[optB88-vdW] orthorhombic Ga3Pd (100) (Cmcm, no. 63), 5.1 Å film (remark: doubtful): density of states within about 0.2 eV of the Fermi level = 0.412 states/eV per atom
[HSE06 hybrid DFT] tetragonal NiRh5Ir4 (110) (P4/mmm, no. 123), 7.6 Å film: density of states within about 0.2 eV of the Fermi level = 0.638 states/eV per atom, spin polarisation near the Fermi level = -14.73 %, largest spin moment on one atom = 1.357 μB
[DFT-LDA] rhombohedral SnSi3CGe3 (11-20) (R3m, no. 160), 7.6 Å film: density of states within about 0.2 eV of the Fermi level = 0.217 states/eV per atom
[r2SCAN meta-GGA] hexagonal Ru3Mo2W (11-20) (P-6m2, no. 187), 8.2 Å film: density of states within about 0.2 eV of the Fermi level = 0.863 states/eV per atom
[DFT-LDA] tetragonal Cu4Pt (001) (I4/m, no. 87), 7.4 Å film: density of states within about 0.2 eV of the Fermi level = 0.342 states/eV per atom
[DFT-LDA] tetragonal ZnCaBa (110) (P4/mmm, no. 123), 10.9 Å film: density of states within about 0.2 eV of the Fermi level = 0.969 states/eV per atom
[HSE06 hybrid DFT] Ta6CrRu (I4/mmm): density of states within about 0.2 eV of the Fermi level = 0.497 states/eV per atom
[HISS] orthorhombic Ag2Te3 (010) (Immm, no. 71), 13.0 Å film (remark: doubtful): density of states within about 0.2 eV of the Fermi level = 0.226 states/eV per atom
[r²SCAN+D3(BJ)] tetragonal Hf3Te2 (I4/mmm, no. 139), two-dimensional (2D) nanosheet, 2 layers: density of states within about 0.2 eV of the Fermi level = 0.390 states/eV per atom
[HSE06 hybrid DFT] monoclinic Bi2In2Au3 (C2/m, no. 12): density of states within about 0.2 eV of the Fermi level = 0.340 states/eV per atom
[HSE06 hybrid DFT] InRuLa3, (10-10)-oriented film, about 13 Å thick (on the ordered crystal's own axes), with Y for the outermost La: density of states within about 0.2 eV of the Fermi level = 0.540 states/eV per atom
[DFT (PBEsol)] AuCd-type PtNb (100), 11.5 Å film: density of states within about 0.2 eV of the Fermi level = 0.961 states/eV per atom
[r2SCAN meta-GGA] orthorhombic ZnTa2Ti2 (010) (Fmmm, no. 69), 4.3 Å film: density of states within about 0.2 eV of the Fermi level = 1.393 states/eV per atom
[HSE06 hybrid DFT] hexagonal InAuZr (11-20) (P63mc, no. 186), 4.6 Å film: density of states within about 0.2 eV of the Fermi level = 0.684 states/eV per atom
[HSE06 hybrid DFT] trigonal Ga2Rh2Ge (P-3m1, no. 164): density of states within about 0.2 eV of the Fermi level = 0.351 states/eV per atom
[DFT-LDA] tetragonal MnScGe (001) (P4/nmm, no. 129), 6.7 Å film: density of states within about 0.2 eV of the Fermi level = 0.397 states/eV per atom, spin polarisation near the Fermi level = -64.53 %, largest spin moment on one atom = 2.201 μB
[SCAN+rVV10] tetragonal HfGeS (100) (P4/nmm, no. 129), 9.0 Å film: density of states within about 0.2 eV of the Fermi level = 0.299 states/eV per atom
[DFT (PBEsol)] orthorhombic VLuO3 (100) (Pnma, no. 62), 8.3 Å film: density of states within about 0.2 eV of the Fermi level = 0.524 states/eV per atom, spin polarisation near the Fermi level = 99.99 %
[rev-vdW-DF2] Heusler GaCo2Fe (110), 8.0 Å film: density of states within about 0.2 eV of the Fermi level = 0.749 states/eV per atom, largest spin moment on one atom = 2.717 μB
[r2SCAN meta-GGA] Nb2W3Mo4 (P-3m1), (11-20) surface, 8.9 Å film: density of states within about 0.2 eV of the Fermi level = 0.661 states/eV per atom
[HSEsol] orthorhombic Ni3B (100) (Cmcm, no. 63), 4.1 Å film: density of states within about 0.2 eV of the Fermi level = 0.404 states/eV per atom
[HSE06 hybrid DFT] tetragonal Nb2ZrN (100) (P4/nmm, no. 129), 8.2 Å film: density of states within about 0.2 eV of the Fermi level = 0.515 states/eV per atom
[r2SCAN meta-GGA] monoclinic Mo6TaTi2 (010) (C2/m, no. 12), 19.8 Å film: density of states within about 0.2 eV of the Fermi level = 0.869 states/eV per atom
[DFT (PBEsol)] orthorhombic PtYbGe (010) (Pnma, no. 62), 8.7 Å film (remark: doubtful): density of states within about 0.2 eV of the Fermi level = 2.589 states/eV per atom